Calculated properties

HSE06 gives the neutral barium vacancy (6-fold site) in Mg2Ba2Sb2O (space group P6_3/mmc, No. 194) (42-atom cell, from the pure elements) (remark: doubtful: it includes the strain energy of another functional's geometry) a defect formation energy of 5.65 eV.

r2SCAN gives a neutral cobalt-on-platinum antisite defect (site 2 of 5) in Pt14CoMo (space group P4/mmm, No. 123) (32-atom cell, from the pure elements) a defect formation energy of -0.05 eV.

PBEsol gives the neutral selenium vacancy (next to 1 Cd and 5 Sn) in Sn4CdSe5 (space group I4, No. 79) (30-atom cell, from the pure elements) a defect formation energy of 1.77 eV.

PET-OMAD-S (machine-learned potential) gives the neutral rhodium vacancy in RhTiAs (space group P31m, No. 157) (27-atom cell, from the pure elements) a defect formation energy of 1.10 eV.

r2SCAN gives a neutral iron-on-aluminum antisite defect in AlFe3Y2 (space group R-3m, No. 166) (24-atom cell, from the pure elements) a defect formation energy of 0.74 eV.

PBEsol gives a neutral cadmium-on-mercury antisite defect (site 1 of 2) in ZnHg2CdTe4 (space group P1, No. 1) (32-atom cell, from the pure elements) a defect formation energy of -0.47 eV.

PBEsol gives the neutral silver vacancy (site 3 of 5) in Sn3InAg12 (space group P4/mmm, No. 123) (32-atom cell, from the pure elements) a defect formation energy of 0.69 eV.

MACE-MPA-0 (machine-learned potential) gives the neutral gold vacancy (site 2 of 4) in Sn8CuAu7 (space group P-3m1, No. 164) (48-atom cell, from the pure elements) a defect formation energy of 0.83 eV.

MS0 gives a neutral O vacancy (site 2 of 2) in Ba2RuAlO6 (space group R-3m) (40-atom cell, from the pure elements) (remark: not the ground state; doubtful: it includes the strain energy of another functional's geometry) a defect formation energy of 3.37 eV.

TM predicts that a neutral silicon-on-niobium antisite defect in RuNb2Si2 (space group C2/m, No. 12) (30-atom cell, from the pure elements) (remark: doubtful: it includes the strain energy of another functional's geometry) has a defect formation energy of 1.96 eV.

PET-MAD-S 1.6 (machine-learned potential) gives a neutral gallium-on-magnesium antisite defect in Ga3Ru2Mg3 (space group P-62m, No. 189) (24-atom cell, from the pure elements) a defect formation energy of -0.12 eV.

MACE-MPA-0 (machine-learned potential) gives neutral hydrogen in an interstitial position in RuCa6O8 (space group I4/mmm, No. 139) (30-atom cell, from the pure elements) a defect formation energy of 0.22 eV.

MACE-MPA-0 (machine-learned potential) gives a neutral oxygen self-interstitial in fluorite plutonium dioxide (24-atom cell, Pu-rich) a defect formation energy of 5.99 eV.

r2SCAN predicts that the neutral palladium vacancy (site 3 of 4) in Cu2Pd9Cr (space group P4/mmm, No. 123) (48-atom cell, from the pure elements) (remark: not the ground state) has a defect formation energy of 1.29 eV.

r2SCAN gives the neutral scandium vacancy (11-fold site) in CuSc6Te2 (space group P-62m, No. 189) (27-atom cell, from the pure elements) a defect formation energy of 1.70 eV.

r2SCAN gives the neutral titanium vacancy (site 1 of 2) in CrTi4N5 (space group R-3m, No. 166) (40-atom cell, from the pure elements) (remark: doubtful: it includes the strain energy of another functional's geometry) a defect formation energy of 2.92 eV.

PBEsol predicts that the neutral iridium vacancy in IrPTe (space group P2_13, No. 198) (24-atom cell, from the pure elements) has a defect formation energy of 4.11 eV.

r2SCAN+SOC gives a neutral zinc-on-magnesium antisite defect in Zn2Ag5Mg (space group I4/mcm, No. 140) (32-atom cell, from the pure elements) (remark: doubtful: it includes the strain energy of another functional's geometry) a defect formation energy of 0.28 eV.

HSE06 predicts that a neutral tin self-interstitial in SnSi8C (space group P1, No. 1) (30-atom cell, from the pure elements) (remark: doubtful: it includes the strain energy of another functional's geometry) has a defect formation energy of 2.28 eV.

SCAN+rVV10 gives the neutral bromine vacancy in PdFr2Br6 (space group Fm-3m, No. 225) (36-atom cell, from the pure elements) (remark: doubtful: it includes the strain energy of another functional's geometry) a defect formation energy of 1.16 eV.

SevenNet-0 (machine-learned potential) gives neutral nitrogen in an interstitial position in Zn2Mg2Sr (space group I4/mmm, No. 139) (25-atom cell, from the pure elements) a defect formation energy of -0.90 eV.

PBEsol predicts that a neutral Sn interstitial in MgFeSn2O6 (space group R3) (40-atom cell, from the pure elements) has a defect formation energy of 5.05 eV.

HSE06 gives neutral hydrogen in an interstitial position in SrGe2O5 (space group P-1, No. 2) (48-atom cell, from the pure elements) (remark: doubtful: it includes the strain energy of another functional's geometry) a defect formation energy of 1.91 eV.

PBEsol+D3(BJ) predicts that the neutral aluminum vacancy (site 3 of 4) in Al8Mg3Ca (space group P3m1, No. 156) (36-atom cell, from the pure elements) (remark: doubtful: it includes the strain energy of another functional's geometry) has a defect formation energy of 1.06 eV.